Simulation summary

Formula, Space group, Case, Functional, Arsenic-75 quadrupolar coupling constant C_Q [MHz], Asymmetry of the EFG tensor, Voronoi spin population of the atom [electrons], net s-electron spin within the atom's projector augmented-wave sphere [electrons], p-orbital spin population in the atom's PAW sphere [electrons]
zinc-blende GaAs, F-43m, "N on As's site next to a vacancy of Ga, charge -2, spin 1/2, about C1 symmetry, nucleus: As with 4 Ga at 2.45 to 2.50 Å, 4.16 Å from the atom with the most spin", HSE06 hybrid DFT, 14.5, 0.65, 0.042, 0.001, 0.024